TiVGe [I4/mmm]
functional: DFT (r2SCAN)
PDOS(EF) of titanium 3d orbitals per eV per atom of Ti: 0.61
PDOS(EF) of vanadium 3d orbitals per eV per atom of V: 0.56
PDOS(EF) of germanium 4s orbitals per eV per atom of Ge: 0.003
PDOS(EF) of germanium 4p orbitals per eV per atom of Ge: 0.089